Calculated properties

When the (001) surface of Ir2Si [Pnma] (7.6 Å film) is calculated with LDA, the density of electronic states g(E) within roughly 0.2 eV on either side of the Fermi level is 0.659 states/eV per atom. We ran r2SCAN on the (100) surface of HfMoGe [Pnma] (7.0 Å film) and found that its density of electronic states g(E) within roughly 0.2 eV on either side of the Fermi level is 0.716 states/eV per atom.